We ran MACE-MPA-0+D3(BJ) (machine-learned potential) on Pb2ZrTiO6 (Pmm2) and found that its lowest optical phonon at the zone centre (negative if imaginary) is 18.22 cm⁻¹.
We ran DFT-LDA on KTlH4N2 (Pm) and found that its lowest optical phonon at the zone centre (negative if imaginary) is -298.3 cm⁻¹, its mean electronic relative permittivity is 5.309 and its long-wavelength refractive index (mean over directions) is 2.304.
When Ti3Mo3Al4 (Amm2) is calculated with PET-MAD-S 1.6 (machine-learned potential), the lowest optical phonon at the zone centre (negative if imaginary) is 116.3 cm⁻¹.
We ran DFT-LDA on InGaN2 (P-4m2) and found that its lowest optical phonon at the zone centre (negative if imaginary) is 145.1 cm⁻¹.
When C15 CaAl2 (Fd-3m) (under an applied pressure of 2 GPa) is calculated with PBE+D4, the lowest optical phonon at the zone centre (negative if imaginary) is 186.3 cm⁻¹.
When HfZrSe4 (I-4m2) (-3% [001] uniaxial strain) is calculated with PET-OMat-S+D3(BJ) (machine-learned potential), the lowest optical phonon at the zone centre (negative if imaginary) is 34.90 cm⁻¹.
When InGaPSb (Pmm2) is calculated with DFT (PBEsol), the lowest optical phonon at the zone centre (negative if imaginary) is 48.87 cm⁻¹.
We ran PBE+D3(BJ) on Cd2ZnBr6 (P-3m1) and found that its lowest optical phonon at the zone centre (negative if imaginary) is 14.68 cm⁻¹.
When PbTiO3 (Amm2) (on the lattice of PbZrO3) is calculated with DFT (PBE), the lowest optical phonon at the zone centre (negative if imaginary) is -159.8 cm⁻¹.
We ran MACE-MPA-0 (machine-learned potential) on SnGeO4 (Cmmm) (strained +1.5% in shear between [100] and [001]) and found that its lowest optical phonon at the zone centre (negative if imaginary) is 123.5 cm⁻¹.
We ran GFN1-xTB (tight binding) on zinc-blende InP (F-43m) (-3% biaxial strain in the (001) plane) and found that its lowest optical phonon at the zone centre (negative if imaginary) is 343.2 cm⁻¹.
When PbOSe (P213) is calculated with SevenNet-l3i5 (machine-learned potential), the lowest optical phonon at the zone centre (negative if imaginary) is 21.71 cm⁻¹.